{"formula": "ordered In0.5GaAl0.5O3", "sg": "R3, #146", "case": "R3-ordered, unlike-pair fraction 50%", "xc": "DFT-PBE", "energy difference ΔE with respect to the R3 arrangement having 54% dissimilar-atom pairs [meV per atom]": 11.41}